Simulation summary

According to r2SCAN, an O atom (bonded to 1 In, 1 Ga and 1 Zn at 1.90 to 2.12 Å) in low-density amorphous InGaZnO₄ (4.75 g/cm³) (pristine, quenched model 5) (remark: such values missed their lab check; a learned potential made the glass) has a ¹⁷O quadrupolar coupling constant C_Q of 5.70 MHz and a quadrupolar asymmetry parameter ηQ of 0.52.
According to LAK on r2SCAN geometries, an O atom (bonded to 3 In and 1 Zn at 1.95 to 2.24 Å) in amorphous In-Ga-Zn-O (In:Ga:Zn = 2:1:1) (pristine, quenched model 6) (remark: such values missed their lab check; a learned potential made the glass) has a ¹⁷O quadrupolar coupling constant C_Q of -1.74 MHz.
According to HSE06 on r2SCAN geometries, an O atom (bonded to 1 In and 2 Ga at 1.82 to 2.16 Å) (the lower in coupling of 2 such) in amorphous In-Ga oxide (In:Ga = 1:1) (defect-free, quenched sample 1) (remark: such values missed their lab check; a learned potential made the glass) has a ¹⁷O quadrupolar coupling constant C_Q of 5.12 MHz.
At the r2SCAN level, an O atom (bonded to 2 In and 2 Zn; to 3 In and 1 Zn without the defect; 2.85 Å from the defect) at interstitial H (charge -1; as a hydroxyl; nearest metals In at 2.5 Å, In at 2.6 Å, Zn at 2.6 Å, Zn at 2.7 Å and In at 2.9 Å) in amorphous In-Ga-Zn oxide (In:Ga:Zn = 5:1:6) (remark: such values missed their lab check; a learned potential made the glass; it may ionize in a larger cell; metals trap two of the electrons, and in HSE06 such forms are almost never as stable as charge +1; includes a lasting rearrangement of the glass) shows a ¹⁷O quadrupolar coupling constant C_Q of -3.03 MHz and a quadrupolar asymmetry parameter ηQ of 0.47.
According to r2SCAN with semicore states, an O atom (bonded to 2 In and 1 Ga at 1.86 to 2.19 Å) in amorphous In-Ga-Zn-O (In:Ga:Zn = 4:2:3) (pristine, quenched model 6) (remark: such values missed their lab check; a learned potential made the glass) has a ¹⁷O quadrupolar coupling constant C_Q of 4.15 MHz.